r2SCAN+D3(BJ)+SOC run on KBa2O6I (R-3, No. 148), Cs_K defect, site fraction 1/4 finished: theoretical maximum bandgap in the neighbourhood of the Fermi energy = 3.485 eV, theoretical occupied-unoccupied gap = 3.485 eV
DFT (r2SCAN) run on FrCu3S2 (P-3m1, No. 164) finished: theoretical maximum bandgap in the neighbourhood of the Fermi energy = 1.809 eV, theoretical occupied-unoccupied gap = 1.809 eV
rev-vdW-DF2 run on Sr2GeO4 (I4/mmm, No. 139), neutral H_i defect, 35-atom supercell finished: theoretical maximum bandgap in the neighbourhood of the Fermi energy = 2.583 eV, theoretical occupied-unoccupied gap = 0.000 eV
DFT-PBEsol run on baddeleyite-type TiO2 (P21/c, No. 14), Y_Ti defect, with 25% yttrium finished: theoretical maximum bandgap in the neighbourhood of the Fermi energy = 1.598 eV, theoretical occupied-unoccupied gap = 0.631 eV; vs expt.: undoped TiO2 (anatase, I41/amd): band gap 3.2 eV
hybrid DFT (HSE06) run on Mg2Cd5Te7 (R3m, No. 160), Sb_Te defect (site 6 of 7), site fraction 1/21 (remark: doubtful) finished: theoretical maximum bandgap in the neighbourhood of the Fermi energy = 1.474 eV, net μ_spin per cell = 0.000 Bohr magnetons, largest atomic spin magnetic moment = 0.000 Bohr magnetons
hybrid DFT (HSE06) run on Be3ZnS2Se2 (Cmm2) finished: theoretical maximum bandgap in the neighbourhood of the Fermi energy = 3.375 eV, theoretical occupied-unoccupied gap = 3.375 eV
DFT-PBEsol run on monoclinic ZrO2 (P21/c, No. 14), Ca_Zr defect, site fraction 1/8 finished: theoretical maximum bandgap in the neighbourhood of the Fermi energy = 3.492 eV, theoretical occupied-unoccupied gap = 0.131 eV; vs expt.: undoped ZrO2 (monoclinic, P21/c): band gap 5.83 eV (direct)
hybrid DFT (HSE06) run on CsLiTeCl6 (P312, No. 149), neutral V_Cl defect, 27-atom supercell (remark: doubtful) finished: theoretical maximum bandgap in the neighbourhood of the Fermi energy = 1.744 eV